{"formula": "RuSn", "sg": "Pm3̄m", "xc": "r²SCAN", "polycrystalline shear modulus in the Voigt-Reuss-Hill approximation [GPa]": 65.79, "Hill-averaged Young's modulus [GPa]": 177.0, "c11 [GPa]": 330.9, "c12 [GPa]": 120.8, "c44 [GPa]": 47.66, "maximum zone-centre phonon frequency ω_max of the modelled cell [1/cm]": 222.7}